Calculated properties

Crystal; Space group; Functional; Density of states N(E) averaged over approximately EF ± 0.2 eV [states/eV per atom]
Cu2Sb; P4/nmm; DFT-PBE; 0.315